DFT results

Crystal; Case; Functional; Remark; Result
Ga on Hf's site near the interface of amorphous HfO2 on amorphous InGaZnO4; 1.7 Å into the amorphous HfO2 from interface 2, at a site bonded to 6 O; hybrid DFT (HSE06); "one site in one model; a metastable level; this method missed its lab check"; "(0/-1) charge transition level above the VBM of amorphous InGaZnO4 1.57 eV; conduction band minimum of amorphous InGaZnO4 minus the (0/-1) charge transition level 1.06 eV; (0/-1) charge transition level above the VBM of amorphous HfO2 1.08 eV; conduction band minimum of amorphous HfO2 minus the (0/-1) charge transition level 4.47 eV"
N on O's site with added F near the interface of amorphous Al2O3 on amorphous InGaZnO4; 2.5 Å into the amorphous InGaZnO4 from interface 1; TASK; "one site in one model; includes a wider rearrangement of the stack; an unsure charge correction; the same calculation in HSE06 missed its lab check"; (+4/-2) charge transition level above the VBM of amorphous InGaZnO4 1.14 eV
carbon substituting for oxygen together with added hydrogen near the amorphous SiO2/amorphous InGaZnO4 interface; 2.5 angstroms inside the InGaZnO4 (amorphous) from interface 2; hybrid DFT (HSE06); "one site in one model; one charge is only metastable; the glass itself may hold the carrier; the passivant doesn't stay bonded at the defect; includes a wider rearrangement of the stack; an unsure charge correction; its depth differs with its charge; this method missed its lab check"; (+5/+4) charge transition level above the VBM of amorphous InGaZnO4 3.54 eV